Computed values

InGa2As2Sb (No. 1) was studied in HSE06, where its theoretical band gap Eg equals 0.6 eV.